Computed values

crystal  case  functional  remark  energy difference per unit area (final minus initial) [meV/Å^2]
ML WS2 atop polar ML CuInP2Se6  commensurate 2×2 on 1×1 cell with the polar layer strained, on reversal of that layer's dipole to point toward WS2 instead of away  optB86b-vdW  not checked against measurements; sensitive to the choice of valence shells  -1.52